Simulation summary

- B₂Si (P6/mmm, no. 191): r²SCAN root-mean-square Fermi velocity 17.11 10⁵ m/s, plasma frequency along a 11.68 eV, plasma frequency along b 11.68 eV, plasma frequency along c 13.11 eV
- LuS (P-6m2): r²SCAN root-mean-square Fermi velocity 5.28 10⁵ m/s, plasma frequency along a 2.92 eV, plasma frequency along b 2.92 eV, plasma frequency along c 3.19 eV
- Na₂Nb₃O₉Sn (P3c1, no. 158): r²SCAN root-mean-square Fermi velocity 4.59 10⁵ m/s
- AlGe₃O₈ (Immm, no. 71): r²SCAN root-mean-square Fermi velocity 2.10 10⁵ m/s, plasma frequency along a 1.98 eV, plasma frequency along b 1.95 eV, plasma frequency along c 1.93 eV